Computed values

(3-aminopropyl)triethoxysilane adsorbed on hydroxylated α-Al2O3(0001), with 15.3 bridging OH per nm² (non-dissociative adsorption, θ = 0.73 nm⁻²) was studied in r2SCAN+rVV10, where its deformation energy of the surface equals 0.10 eV, its deformation energy of the adsorbate equals 0.14 eV, its interaction energy of the deformed adsorbate and surface equals -1.65 eV and its nonlocal dispersion term of the adsorption energy equals -0.69 eV.